Calculated properties

Si on the Ti site at the (131) twin boundary in C54 TiSi2, substituting for Ti 1.3 Å from the boundary plane, one antisite atom per 0.73 nm², with a the shortest axis and c the longest | r²SCAN (remark: not checked against measurements) | segregation energy from a substitutional site in bulk TiSi2 (negative if bound) -0.67 eV